Calculated properties

With r²SCAN, we obtain for InAl4N5 (space group P21) a bulk modulus of 196 GPa. With an optimally tuned hybrid (PBE-based, with a spin-orbit correction), we obtain for HfAs2O7 (space group P21/c) a computed excess of the least direct gap over the band gap, by the optimally tuned hybrid of 0.00 eV. Calculations on the (331) cubic lutetium pyrogermanate surface with r²SCAN (remark: may be polar) yield a surface energy of 1.67 J/m². Calculations on orthorhombic As2Si2Ti5 (space group Cmce, orthorhombic) with r²SCAN yield a bulk modulus of 144 GPa. Calculations on cubic Cs2Ge2Se5 (space group P-43m, cubic) with r2SCAN+rVV10 yield a computed band gap of 2.25 eV. Calculations on monoclinic AlGe3NiPd3 (space group Pm, monoclinic) with r²SCAN yield a bulk modulus of 141 GPa. Calculations on the (100) face of orthorhombic titanium diantimonide (TiSb2) (space group Pnnm, orthorhombic) with r2SCAN+rVV10 yield a work function of 4.49 eV. With HSE, we obtain for tetragonal O32Sc7V8Y (space group I-42m, tetragonal) a net moment of 0.00 μB per atom.